Computed values

Crystal & System & Functional & Remark & Quadrupole coupling C_Q of ⁷¹Ga [MHz] \\
\hline
amorphous InGaZnO4 of low density (5.53 g/cm³) & Ga atom (bonded to 4 O; 3.00 Å from the defect) at an O vacancy holding two H (charge 0; as two H on metals; the missing O was bonded to 2 In and 2 Zn; nearest metals In at 2.0 Å, Zn at 2.2 Å, In at 2.3 Å, Zn at 2.5 Å and Zn at 3.5 Å) & LAK on r²SCAN geometries & such values missed their lab check; a learned potential made the glass & 15.0 \\